Calculated properties

With GW (G0W0@PBE), we obtain for germanane (germanium monohydride) (P3̄m1, #164) a theoretical smallest direct gap of 1.966 eV.